First-principles data

Calculations on the gas-phase dissociative ionization e⁻ + GeCl2(PMe3) → GeCl(PMe3) + Cl⁺ + 2 e⁻ with r2SCAN-D4//ωB97X-D3(BJ) (remark: not checked against measurements) yield a thermochemical threshold energy at 0 K of 16.98 eV.

Calculations on the dipolar dissociation (DD) channel e⁻ + BF2(NH3) → F⁻ + [BF(NH3)]⁺ + e⁻ (gas phase) with B2GP-PLYP-D3(BJ)//ωB97X-D3(BJ) (remark: not checked against measurements) yield a thermochemical threshold energy at 0 K of 9.25 eV.